1. Ti3Mo13 (space group Amm2), neutral Mo vacancy (site 1 of 7), 32-atom cell, Ti-rich: MS1 (remark: doubtful: it includes the strain energy of another functional's geometry) defect formation energy 3.49 eV
2. Sc4SiSe3 (space group No. 139), neutral Si on the Se site (SiSe) (site 2 of 2), 32-site supercell, all Δμ = 0 relative to the elemental phases: SevenNet-0 (machine-learned potential) defect formation energy 1.62 eV
3. Ti5Ta3C4 (space group No. 160), neutral vacancy on the Ti sublattice (VTi) (site 3 of 3), 24-site supercell, all Δμ = 0 relative to the elemental phases: TM (remark: doubtful: it includes the strain energy of another functional's geometry) defect formation energy 4.96 eV
4. Ba2PdSe (space group No. 166), neutral Pd on the Se site (PdSe), 28-site supercell, all Δμ = 0 relative to the elemental phases: DFT (r2SCAN) defect formation energy 3.83 eV
5. Pt5Pd2Zn (space group No. 12), neutral vacancy on the Pt sublattice (VPt) (next to 4 Pd, 6 Pt and 2 Zn), 32-site supercell, all Δμ = 0 relative to the elemental phases: DFT (PBEsol) defect formation energy 1.69 eV
6. Zr2Sn (space group No. 139), neutral interstitial Zr (Zr(i)), 27-site supercell, μ_Sn at the Sn-rich limit: DFT (PBEsol) defect formation energy 5.45 eV
7. In2Ga2Se3Te (space group No. 8), neutral Se on the Te site (SeTe), 48-site supercell, all Δμ = 0 relative to the elemental phases: optPBE-vdW (remark: doubtful: it includes the strain energy of another functional's geometry) defect formation energy -0.57 eV
8. orthorhombic FeS2, neutral vacancy on the Fe sublattice (VFe), 24-site supercell, μ_Fe at the Fe-rich limit: SCAN (remark: doubtful: it includes the strain energy of another functional's geometry) defect formation energy 3.24 eV
9. Hf2ZrTiTe8, neutral Te vacancy (next to 2 Hf and 1 Ti) in a sheet, 36-atom cell, from the pure elements: TM (remark: doubtful: it includes the strain energy of another functional's geometry) defect formation energy 2.29 eV
10. PdAu3Cu3Sn5 (space group No. 8), neutral vacancy on the Cu sublattice (VCu) (next to 1 Au, 1 Cu, 1 Pd and 5 Sn), 36-site supercell, all Δμ = 0 relative to the elemental phases: DFT (r2SCAN) defect formation energy 0.36 eV
11. Sr2Au4InSi3 (space group No. 115), neutral vacancy on the Au sublattice (VAu) (site 1 of 3), 30-site supercell, all Δμ = 0 relative to the elemental phases: optPBE-vdW (remark: doubtful: it includes the strain energy of another functional's geometry) defect formation energy 1.00 eV
12. Sb2SeTe2 (space group P21/m), neutral Se vacancy, 40-atom cell, from the pure elements: OFR2 (remark: doubtful: it includes the strain energy of another functional's geometry) defect formation energy 1.47 eV
13. LaZrGe (space group No. 129), neutral vacancy on the Zr sublattice (VZr), 24-site supercell, all Δμ = 0 relative to the elemental phases: r²SCAN+SOC (remark: doubtful: it includes the strain energy of another functional's geometry) defect formation energy 1.63 eV
14. Pb2CdSnSe4 (space group No. 166), neutral vacancy on the Pb sublattice (VPb), 32-site supercell, all Δμ = 0 relative to the elemental phases: DFT (LDA) (remark: doubtful: it includes the strain energy of another functional's geometry) defect formation energy 1.68 eV
15. Zr5Pb3P (space group No. 193), neutral vacancy on the Zr sublattice (VZr) (8-fold site), 36-site supercell, all Δμ = 0 relative to the elemental phases: DFT (r2SCAN) defect formation energy 1.96 eV
16. Ba2AgB2O6 (space group No. 12), neutral vacancy on the Ag sublattice (VAg), 66-site supercell, all Δμ = 0 relative to the elemental phases: hybrid DFT (HSE06) (remark: doubtful: it includes the strain energy of another functional's geometry) defect formation energy 0.65 eV
17. TiMo8 (space group No. 139), neutral interstitial H (H(i)), 27-site supercell, μ_Ti at the Ti-rich limit: hybrid DFT (HSE06) (remark: doubtful: it includes the strain energy of another functional's geometry) defect formation energy -0.11 eV
18. La8GeTe4S3 (space group No. 166), neutral vacancy on the La sublattice (VLa) (next to 3 S and 3 Te), 32-site supercell, all Δμ = 0 relative to the elemental phases: BEEF-vdW (remark: doubtful: it includes the strain energy of another functional's geometry) defect formation energy 1.98 eV
19. Cd3ZnSTe3 (space group No. 160), neutral Cd on the Zn site (CdZn), 32-site supercell, all Δμ = 0 relative to the elemental phases: DFT (r2SCAN) defect formation energy 0.00 eV
20. La3Ti4O12 (space group No. 38), neutral Ti on the La site (TiLa) (site 2 of 3), 38-site supercell, all Δμ = 0 relative to the elemental phases: DFT (r2SCAN) defect formation energy 4.19 eV
21. Cd3Zn3SeTe5 (space group No. 156), neutral Cd on the Te site (CdTe) (site 5 of 5), 36-site supercell, all Δμ = 0 relative to the elemental phases: PET-OMat-S+D3(BJ) (machine-learned potential) defect formation energy 2.39 eV
22. HfTi2In (space group P4/mmm), neutral O interstitial, 32-atom cell, from the pure elements: hybrid DFT (HSE06) (remark: doubtful: it includes the strain energy of another functional's geometry) defect formation energy -5.36 eV
23. CaIn2SnO6 (space group No. 146), neutral interstitial F (F(i)), 30-site supercell, all Δμ = 0 relative to the elemental phases: optPBE-vdW (remark: doubtful: it includes the strain energy of another functional's geometry) defect formation energy -0.04 eV
24. AgCuS (space group No. 63), neutral vacancy on the Ag sublattice (VAg), 24-site supercell, all Δμ = 0 relative to the elemental phases: DFT (r2SCAN) defect formation energy -0.07 eV